DFT results

* Hf3As4 [I-43d]: HSE06 density of states N(E) averaged over approximately E_F ± 0.4 eV 0.112 states/eV per atom